KNbO3(010) [Amm2]/SrTiO3(110) [Pm-3m] heterojunction / r2SCAN+rVV10 with HSE06 band edges / valence offset (film less substrate): -0.332 eV / conduction offset (film less substrate): -0.377 eV
TaN(100) [Fm-3m]/Cu3VSe4(110) [P-43m] interface / r2SCAN+rVV10 (remark: this method failed a lab check: work of separation) / work of separation: 0.983 J/m²
Fm-3m Cu(100) on F-43m VFeSb(100) / r2SCAN+rVV10 with HSE06 band edges (remark: this method failed a lab check: a barrier's change between two metals on one substrate) / electron barrier: 0.672 eV / hole barrier: 0.773 eV
MgGeP2(001) [I-42d]/BiSe2(100) [C2/m] heterojunction / r2SCAN+rVV10 with HSE06 band edges / valence offset (film less substrate): -0.187 eV / conduction offset (film less substrate): 0.954 eV